Bi₂O₉PbTa₂ in Fmm2 by r²SCAN → electronic permittivity 5.50, lowest optical vibration at Γ 26 cm⁻¹, highest vibration at Γ, with the longitudinal shift 795 cm⁻¹
LiLuPd₂ in P4/mmm by r²SCAN → density 9.80 g/cm³, cohesive energy 4.26 eV/atom, states at Fermi level 0.225 per eV per atom
TiMoB2O8 in I-4m2 by r²SCAN → density 4.82 g/cm³, energy above competing phases 59 meV/atom, cohesive energy 6.31 eV/atom
SnSe in C2/m by r²SCAN → energy of formation -0.44 eV/atom; vs measured: SnSe (Pnma): formation enthalpy -21.5 kcal/mol (298 K)
YHI2 in P3m1 by r²SCAN+D4 → volume 27.2 Å³/atom
CrCsLiO₄ in F4̄3m by the Bethe-Salpeter equation (on r²SCAN's bands) → binding energy of the lowest singlet exciton by the Bethe-Salpeter equation 3.193 eV, height of the first bright exciton above the lowest singlet 402 meV, total oscillator strength of the first bright exciton 0.59 per nm³, best-polarised oscillator strength of the first bright exciton 0.6 per nm³, height of the lowest singlet exciton above the lowest triplet 474.4 meV
Sc₅Si₆Zr₅ in Amm2 by r²SCAN → spin polarisation of the current, negative for the minority spin 0.0 %, lowest plasma frequency of any direction 1.72 eV, highest plasma frequency of any direction 1.82 eV, resistivity times mean free path 40.9 10⁻¹⁶ Ω m², resistivity times mean free path, along the best axis 35.9 10⁻¹⁶ Ω m², resistivity times mean free path, along the worst axis 45.4 10⁻¹⁶ Ω m²
Bi₂Pd₂Sb in R3m by linear response in PBEsol → electron-phonon coupling λ 0.84